DFT results

Ti$_2$HfN$_3$ in C2/m, +3% isotropic strain within the (001) plane | DFT-PBE | density of electronic states g(E) within roughly 0.4 eV on either side of the Fermi level: 0.420 states/eV per atom | strain energy: 28.41 meV per atom | average in-plane stress (tensile positive): 13.97 GPa
NbTa$_2$TiO$_8$ in Cmm2 | DFT-PBE | density of electronic states g(E) within roughly 0.4 eV on either side of the Fermi level: 0.435 states/eV per atom
AlBP$_2$ in P3m1 | PBE+D3(BJ) | density of electronic states g(E) within roughly 0.4 eV on either side of the Fermi level: 0.308 states/eV per atom
CdLiC$_{12}$ in P6/mmm | DFT-PBE (remark: doubtful: it relaxed to a cell whose proportions differ from the given one's by over 8%) | density of electronic states g(E) within roughly 0.4 eV on either side of the Fermi level: 0.136 states/eV per atom